First-principles data

- tetragonal rutile tin(IV) oxide, beryllium hopping between interstitial positions, path: the lowest for long-range travel along one line, charge +2: DFT (PBEsol) (remark: not checked against measurements) migration energy ΔE$_{m}$ 0.73 eV, migration volume ΔV$_{m}$ = ∂E$_{m}$/∂P 0.4 Å3, rate of change of the diffusion barrier with equibiaxial tensile strain in the (001) plane -41 meV/%, (∂E$_{m}$/∂ε)_min over orientations, uniaxial stress along [100], tension positive -15 meV/%, largest (most positive) strain coefficient of the migration energy among orientations, under uniaxial tension along [100] 0 meV/%
- monoclinic hafnium(IV) oxide [P2$_{1}$/c, No. 14], (Lu$_\text{Hf}$ + Zr$_\text{Hf}$) complex, charge -1, atom: O with 1 Zr at 2.00 Å, 1 Hf at 2.09 Å and 1 Lu at 2.15 Å, 2.0 Å from the defect: r2SCAN meta-GGA ground-state Bader charge of O -1.31 e, shift in the QTAIM atomic charge of O from its value in the defect-free crystal -0.01 e